## CdO (P3m1), Al substituting for Cd (site 2 of 6), 1 in 24
hybrid DFT (HSE06) results
calculated widest gap near the Fermi level: 0.633 eV
calculated gap between filled and empty levels: 0.000 eV
expt.: undoped CdO (rock-salt, Fm-3m): band gap = 0.8 eV (298 K, indirect)

## ScRu4Sn6 (I-42m), (001) surface, 9.8 Å film
DFT (r2SCAN) results
calculated band gap: 0.00 eV

## RbEuS2 (R-3m), (11-20) surface, 4.1 Å film
HISS results
remark: doubtful: this k-mesh is coarse for a metal
ionization energy: 5.60 eV

## SnNiPd6 (P4/mmm)
LAK results
remark: doubtful: it includes the strain energy of another functional's geometry
formation energy: -0.10 eV/atom